Computed values

With DFT (r2SCAN), we obtain for In2Te5 (I4/m) (-1.5% biaxial strain in the (001) plane) a theoretical direct band gap of 1.300 eV.